Simulation summary

## ordered Sn0.5Ge0.25Si0.25 (space group R3m), (11-20) surface plane, 8.6 Å film with H-terminated surfaces
DFT-HSE06 results
E_vac − E_CBM: 3.3 eV

## rock-salt magnesium selenide (space group Fm-3m), (001) surface plane, 10.9 Å thin film
DFT-r2SCAN results
E_vac − E_CBM: 3.0 eV